First-principles data

| Crystal | System | Theory | Remark | Molecular adsorption energy (negative if bound) [eV] |
|---|---|---|---|---|
| a-HfO2 with an OH site density of 6.7 sites/nm² | (cyclopentadienyl)tris(dimethylamido)hafnium adsorbed on a full inhibitor layer of benzotriazole (bound by benzotriazole + OH* → C6H4N3* + H2O; 4.2 per nm²), 1.19 nm² cell | HSE06-D3(BJ)//r²SCAN+rVV10 | not checked against measurements; one patch of a glass that a learned potential made | -0.96 |